Simulation summary

## monoclinic Fe$_3$Cd$_2$O$_8$ in C2, no. 5
r2SCAN results
magnetic moment: 0.00 μB/atom

## rhombohedral Ga$_2$NiLi$_2$ in R3m, no. 160
r2SCAN results
magnetic moment: 0.00 μB/atom

## K2CaTe2 in Ibam
PBE results
magnetic moment: 0.00 μB/atom

## Sr3Sb2Te2S4 in R-3m
r²SCAN+rVV10 results
magnetic moment: 0.00 μB/atom